{"formula": "phosphorus in-diffusion at Rh(100)", "case": "1.7 P/nm², surface → subsurface (2.15–4.3 Å), most stable sites", "xc": "r2SCAN+rVV10 + harmonic transition-state theory on rescaled rev-vdW-DF2 geometries and vibrations", "remark": "not checked against measurements; the saddle leads to a state with a displaced host atom", "log10 of the rate coefficient in 1/s at 200 °C": -26.2, "log10 of the rate coefficient in 1/s at 300 °C": -19.5, "log10 of the rate coefficient in 1/s at 400 °C": -14.7}
{"formula": "amorphous InGaZnO_x (In/Ga/Zn molar ratio 2/1/3)", "case": "O atom (neighbours Zn at 1.94 Å (which has 4 O), Zn at 1.97 Å (4 O), In at 2.08 Å (5 O), Zn at 2.47 Å (5 O); 3.86 Å from the defect) at an O vacancy (charge +2; the missing O was bonded to 1 In and 3 Zn; nearest metals Zn at 1.9 Å, Zn at 2.1 Å, In at 2.5 Å, Zn at 2.6 Å and Zn at 3.1 Å), broadening = 1 eV, energy calibrated to expt. ZnO peak", "xc": "r2SCAN with half a core hole", "remark": "such values missed their lab check; a learned potential made the glass", "O K-edge onset energy (σ = 0.25 Mb) [eV]": 531.11, "center of mass of the O K-edge XAS spectrum between 528 and 548 eV [eV]": 538.41, "energy of the 1st of 2 peaks in the oxygen K-edge X-ray absorption spectrum [eV]": 536.5, "energy of the 2nd of 2 peaks in the O K-edge XANES [eV]": 539.5}